DFT results

When TaVO4 (P2/c) is calculated with r2SCAN+U, the magnetic moment is 0.00 μ_B/atom.